With r²SCAN+rVV10, we obtain for the point defect P_S (site 1 of 3) in monoclinic WMo3S3Te5 (Pm, no. 6) (x_P = 16.7%) an a of 5.863 Å, a b lattice parameter of 3.418 Å, a lattice constant c of 13.85 Å, an average distance from the dopant site to its 3 nearest neighbors of 2.401 Å and an atomic volume change ΔΩ/Ω_0 of -0.587 %.

Calculations on the point defect Zn_Ag in hexagonal Ag2V3S6Te (P-62m, no. 189) (1/6 substitution) with r²SCAN+SOC yield a N(E) within ~0.4 eV of E_F of 0.358 states/eV per atom.

With HISS, we obtain for Ba3La6CoCu2 (P-31m) a N(E) within ~0.4 eV of E_F of 1.380 states/eV per atom.

Calculations on P substituting for O in hexagonal ZrO (P-62m) (1 in 18) with PBEsol yield a N(E) within ~0.4 eV of E_F of 0.108 states/eV per atom.

Calculations on the neutral point defect V_Pd (site 1 of 3) in tetragonal ScPd5In4 (P4/mmm, no. 123) (periodic cell with 40 atoms) with r²SCAN yield a N(E) within ~0.4 eV of E_F of 0.370 states/eV per atom.

Calculations on tetragonal TiCoNiZn (I-4m2, no. 119) with vdW-DF-C09 yield a theoretical band gap E_g of 0.00 eV.

Calculations on a (100)-oriented surface of orthorhombic antiperovskite Ba3GeO (3.8 Å thin film) with r²SCAN+rVV10 yield an electron affinity (EA) of 2.14 eV.

With PBEsol, we obtain for the point defect Cd_Hg (site 2 of 4) in monoclinic Hg4BiS2Cl5 (P21, no. 4) (1/8 substitution) a ΔE_sub of -0.79 eV.